Calculations on WNb2S6 (space group P-6m2) (at 2 GPa) with rev-vdW-DF2 yield an average DOS within approximately ±0.2 eV of the Fermi level of 0.569 states/eV per atom.
Calculations on PtBiSe (space group Pmn2₁) (+1.5% shear strain between [001] and [100]) with DFT-r2SCAN yield an average DOS within approximately ±0.2 eV of the Fermi level of 0.525 states/eV per atom, a strain energy per atom of 0.436 meV per atom and a shearing stress (τ) of 0.389 GPa.
Calculations on Cu₅AuSn₂ (space group Amm2) with LAK yield an average DOS within approximately ±0.2 eV of the Fermi level of 0.247 states/eV per atom.
Calculations on HfSiC2 (space group Pmm2) with optB88-vdW yield an average DOS within approximately ±0.2 eV of the Fermi level of 0.370 states/eV per atom and an avg. Fermi velocity v_F of 5.833 10⁵ m/s.
Calculations on Ta₂In₂C (space group R3̄m) (on the lattice of Zr2In2C) with DFT-r2SCAN yield an average DOS within approximately ±0.2 eV of the Fermi level of 0.397 states/eV per atom.
With PBEsol+SOC, we obtain for CaFe₂Si₂ (space group I4/mmm) (-1% uniaxial strain along [001]) an average DOS within approximately ±0.2 eV of the Fermi level of 0.875 states/eV per atom, a maximum local spin moment of 0.645 μB and a largest orbital moment magnitude on any atom of 0.018 μB.
Calculations on Rh₄Ga₃Ge (space group R3) with WC yield an average DOS within approximately ±0.2 eV of the Fermi level of 0.555 states/eV per atom.
With DFT-PBEsol, we obtain for Nb₄VRu₅ (space group P4/mmm) an average DOS within approximately ±0.2 eV of the Fermi level of 1.102 states/eV per atom.
With rev-vdW-DF2, we obtain for TaWMoS₆ (space group Cm) an average DOS within approximately ±0.2 eV of the Fermi level of 0.330 states/eV per atom.
Calculations on Ge₂SnSiP₄ (space group I4̄) with DFT-PBEsol (remark: doubtful: it relaxed to a cell whose proportions differ from the given one's by over 8%) yield an average DOS within approximately ±0.2 eV of the Fermi level of 0.351 states/eV per atom.
Calculations on CoIn (space group Pm3̄m) with DFT-PBEsol yield an average DOS within approximately ±0.2 eV of the Fermi level of 0.689 states/eV per atom, an avg. Fermi velocity v_F of 3.347 10⁵ m/s, a spin polarisation of the electronic states near the Fermi level of 32.05 %, an isotropic shear modulus μ (Hill approximation) of 55.41 GPa, a polycrystalline Young's modulus (Hill) of 148.0 GPa and a C11 of 184.2 GPa.
With vdW-DF3-opt1, we obtain for ZrS (space group P4/nmm) (-1% uniaxial strain along [100]) an average DOS within approximately ±0.2 eV of the Fermi level of 0.679 states/eV per atom, an avg. Fermi velocity v_F of 4.819 10⁵ m/s, a strain energy per atom of 0.488 meV per atom and a stress along the uniaxial loading direction (positive for tension) of -0.843 GPa.